Computed values

Crystal; Symmetry; Theory; Direct-transition absorption coefficient α(589 nm) [per μm]; Maximum theoretical PV efficiency for a 0.5-micrometer-thick absorber (direct absorption only) [%]
Cd3MnS4; P-43m; r²SCAN+rVV10 shifted to the HSE06 gap; 0.00; 14.2
cubic perovskite RbGeI3; -; r²SCAN+rVV10 shifted to the HSE06 gap; 31; 19.3
Sr12Bi4PN3; Im-3m, no. 229; r²SCAN shifted to the HSE06 gap + SOC; 21; 16.1
BiCoSe; P2_13, no. 198; r²SCAN shifted to the HSE06 gap + SOC; 67; 20.4
Pa6BCl15; Im-3m, no. 229; r²SCAN+rVV10 shifted to the HSE06 gap; 12; 24.0
VRhSn; F-43m, no. 216; r²SCAN shifted to the HSE06 gap; 88; 21.3
LiAu3ZrTe4; P-43m, no. 215; r²SCAN+rVV10 shifted to the HSE06 gap; 6.3; 28.2
Fr2NaPbF6; Fm-3m, no. 225; r²SCAN shifted to the HSE06 gap; 0.00; 6.0